Computed values

L10 NiCu (P4/mmm), -2.4% biaxial strain in the (001) plane, other dimensions held; PET-OMat-S (machine-learned potential); ΔE vs. the undeformed cell: 16.50 meV per atom; mean biaxial stress (tension positive): -10.49 GPa